Formula; Symmetry; Functional; Remark; Formation energy [eV per atom]
Ba2RuRhGe2; P-4m2; PBEsol+SOC; doubtful: it includes the strain energy of another functional's geometry; -0.59
CsYTlInI₆; R3; DFT (LDA); doubtful: it includes the strain energy of another functional's geometry; -1.32
MgLaAg₂; R3̄m; MS-B86bl; -; -0.32
SrCa3SiGeO8; C2; r2SCAN+D3(BJ); -; -3.07
Ca₂PtAu; Amm2; DFT-HSE06; doubtful: it includes the strain energy of another functional's geometry; -0.85
ZrTaAu₈; Cmmm; DFT-HSE06; -; -0.13
ScCu₃Ga₂O₆; P3̄m1; rev-vdW-DF2; doubtful: it includes the strain energy of another functional's geometry; -1.82
Ti₆RuTe₂; P6̄2m; DFT-HSE06; doubtful: it includes the strain energy of another functional's geometry; -0.51
CsRb2P; Fm-3m; PET-OMat-S (machine-learned potential); -; -0.10
KNaZn2Sb2; P-3m1; MS2; doubtful: it includes the strain energy of another functional's geometry; -0.32
Cs₃Rb₅Te₄; Pm; DFT-PBEsol; -; -0.99
Ca₂Ga₂O₅; Ima2; WC; doubtful: it includes the strain energy of another functional's geometry; -2.42
Zn2GeO4; I-42m; RPA@r2SCAN; -; -1.79
TaTi₃Si₂Ge₂; Pm; DFT-r2SCAN; -; -0.59
GaGeS; R3̄m; r2SCAN+rVV10; -; -0.50
Cu₂SiSe₃; Cmc2₁; DFT (LDA); doubtful: it includes the strain energy of another functional's geometry; -0.25